First-principles data

## Bi2K3Te6Y (C2/m, #12)
r2SCAN+rVV10 results
enthalpy of formation: -1.04 eV atom⁻¹